Computed values

AlZrCN [No. 123], +1.5% biaxial strain in the (001) plane by DFT-PBE (remark: without LO-TO splitting) → top optical phonon 602 cm⁻¹
GaSBr, sheet by PET-MAD-S 1.6 (machine-learned potential) (remark: without LO-TO splitting) → top optical phonon 377 cm⁻¹
Pb₂SeTe [No. 99], +0.5% uniaxial strain along [001] by GFN1-xTB (tight binding) (remark: without LO-TO splitting) → top optical phonon 152 cm⁻¹
thallium aluminum arsenide TlAlAs₂ [No. 123], at 4.5 GPa by DFT-PBEsol (remark: without LO-TO splitting) → top optical phonon 226 cm⁻¹